Simulation summary

| Crystal | Space group | System | Functional | Remark | Lowest plasmon energy ħω_p (highest-conductivity or averaged polarization) [eV] |
|---|---|---|---|---|---|
| SrMg2 | No. 227 | - | r2SCAN, for the best-conducting or the mean polarisation | - | 9.62 |
| Sr3Pd3CdAs4 | No. 47 | - | r2SCAN, for the best-conducting or the mean polarisation | - | 13.40 |
| CsScI3 | No. 194 | - | r2SCAN+rVV10, for the best-conducting or the mean polarisation | - | 1.35 |
| Li5Pt3Sb3 | R3m | - | r2SCAN, for the best-conducting or the mean polarisation | above a zero of ε1 at 2.81 eV that is too damped to count | 15.40 |
| Pd3Pb2Te2 | Pmmn | - | r2SCAN+rVV10, for the best-conducting or the mean polarisation | above a zero of ε1 at 0.88 eV that is too damped to count | 13.75 |
| PdTa2Se6 | No. 12 | - | r2SCAN+rVV10, for the best-conducting or the mean polarisation | - | 20.64 |
| BaIn4Pb4 | No. 139 | - | r2SCAN, for the best-conducting or the mean polarisation | - | 10.66 |
| KBa2Au3 | No. 164 | - | r2SCAN, for the best-conducting or the mean polarisation | - | 9.27 |
| ordered PdGa0.5Al0.5 | No. 225 | - | r2SCAN, for the best-conducting or the mean polarisation | - | 17.11 |
| Li2RhAs | No. 216 | - | r2SCAN, for the best-conducting or the mean polarisation | above a zero of ε1 at 3.22 eV that is too damped to count | 16.44 |
| NbSiTe | No. 129 | - | r2SCAN, for the best-conducting or the mean polarisation | - | 19.02 |
| NbPb4Se2 | No. 156 | wavelength: 633, thickness: 10 | r2SCAN+rVV10, for the best-conducting or the mean polarisation | - | 8.94 |
| SrInAl | No. 62 | - | r2SCAN, for the best-conducting or the mean polarisation | - | 11.49 |
| Mg2In | No. 141 | wavelength: 300, thickness: 10 | PBEsol, for the best-conducting or the mean polarisation | - | 11.17 |
| MgPdAs | No. 216 | wavelength: 633, thickness: 10 | PBEsol, for the best-conducting or the mean polarisation | - | 15.86 |
| CaMg | No. 221 | - | r2SCAN, for the best-conducting or the mean polarisation | - | 9.79 |
| MgCu2Al | P3m1 | - | r2SCAN, for the best-conducting or the mean polarisation | - | 14.64 |
| ScHf2Ti5N8 | No. 139 | - | r2SCAN, for the best-conducting or the mean polarisation | - | 2.67 |
| CaNiZn2 | Cmcm | - | r2SCAN, for the best-conducting or the mean polarisation | above a zero of ε1 at 3.51 eV that is too damped to count | 11.67 |
| CaGaSi | No. 194 | - | r2SCAN, for the best-conducting or the mean polarisation | above a zero of ε1 at 0.94 eV that is too damped to count | 13.70 |
| PbY2O2 | No. 139 | - | r2SCAN, for the best-conducting or the mean polarisation | - | 2.31 |
| LiHfCu4 | No. 216 | - | r2SCAN, for the best-conducting or the mean polarisation | - | 9.58 |
| Li2ZnGa | No. 216 | wavelength: 555, thickness: 10 | PBEsol, for the best-conducting or the mean polarisation | - | 2.12 |
| Mg4Hg2In2Te | No. 139 | - | r2SCAN, for the best-conducting or the mean polarisation | - | 12.30 |
| AgTi3S6 | No. 148 | - | r2SCAN+rVV10, for the best-conducting or the mean polarisation | - | 0.69 |
| rock-salt thorium monoantimonide | - | - | r2SCAN, for the best-conducting or the mean polarisation | - | 11.01 |
| Mg4Rh2ZnSn | No. 123 | - | r2SCAN+rVV10, for the best-conducting or the mean polarisation | - | 15.68 |
| Mg7Pt2C | I4/mmm | - | r2SCAN, for the best-conducting or the mean polarisation | - | 8.81 |
| LiGe | No. 10 | - | r2SCAN, for the best-conducting or the mean polarisation | - | 15.37 |
| BaTh2Se6 | No. 71 | - | r2SCAN+rVV10, for the best-conducting or the mean polarisation | above a zero of ε1 at 2.29 eV that is too damped to count | 10.83 |
| germanium antimonide | No. 225 | - | r2SCAN, for the best-conducting or the mean polarisation | - | 5.34 |
| Y3Al | No. 221 | wavelength: 633, thickness: 10 | PBEsol, for the best-conducting or the mean polarisation | - | 12.36 |